DFT results

With PBEsol, we obtain for the Mn-Fe-Co compound MnFe4Co3 (space group R-3m) a near-Fermi-level density of states (DOS, window half-width ≈ 0.4 eV) of 0.740 states/eV per atom, a spin polarisation near the Fermi level of 13.60 % and a maximum atom-resolved spin moment of 2.682 μ_B.
With r2SCAN, we obtain for a neutral Sn antisite on the Sc site (Sn_Sc) (12-fold site) in scandium tin germanide (Sc6Sn2Ge) (space group P31m) (periodic cell with 27 atoms) a near-Fermi-level density of states (DOS, window half-width ≈ 0.4 eV) of 0.976 states/eV per atom.
Calculations on a Ga-for-Al substitution (Ga_Al) in Sc-Au-Al compound ScAu2Al (space group Fm-3m) (1 out of 8) with r2SCAN+rVV10 yield a near-Fermi-level density of states (DOS, window half-width ≈ 0.4 eV) of 0.387 states/eV per atom.
Calculations on SrCaPdNiAs4 (space group P1) with vdW-DF3-opt2 yield a near-Fermi-level density of states (DOS, window half-width ≈ 0.4 eV) of 0.385 states/eV per atom.
Calculations on an Al-for-Zn substitution (Al_Zn) (6-fold site) in Sr-Zn compound SrZn5 (space group P6/mmm) (1 out of 30) with HSE06 yield a near-Fermi-level density of states (DOS, window half-width ≈ 0.4 eV) of 0.326 states/eV per atom.
With r2SCAN+SOC, we obtain for an Au-for-Mg substitution (Au_Mg) in Mg-Pd-Zn compound Mg2Pd8Zn (space group P4/mmm) (doped with 12.5% gold) a near-Fermi-level density of states (DOS, window half-width ≈ 0.4 eV) of 0.714 states/eV per atom.
Calculations on a neutral missing La atom (v_La) (next to 3 Bi and 3 Te) in La8Bi3Te4Se (space group R-3m) (periodic cell with 32 atoms) with OFR2 yield a near-Fermi-level density of states (DOS, window half-width ≈ 0.4 eV) of 0.504 states/eV per atom.
Calculations on an As-for-Bi substitution (As_Bi) in Ti4C3Bi (space group P6_3/mmc) (doped with 25% arsenic) with HSE06 yield a near-Fermi-level density of states (DOS, window half-width ≈ 0.4 eV) of 0.334 states/eV per atom.
With r2SCAN+rVV10, we obtain for a Zn-for-Pd substitution (Zn_Pd) in PdNi3GeSi (space group P3m1) (1 out of 6) a near-Fermi-level density of states (DOS, window half-width ≈ 0.4 eV) of 0.459 states/eV per atom.
With r2SCAN, we obtain for the Ti-Ni compound Ti4Ni3 (space group R-3) a near-Fermi-level density of states (DOS, window half-width ≈ 0.4 eV) of 1.198 states/eV per atom.
With PBEsol, we obtain for Nb6WRh (space group Pm-3) a near-Fermi-level density of states (DOS, window half-width ≈ 0.4 eV) of 1.011 states/eV per atom.
Calculations on UBC (space group Cmcm) with BEEF-vdW yield a near-Fermi-level density of states (DOS, window half-width ≈ 0.4 eV) of 1.283 states/eV per atom.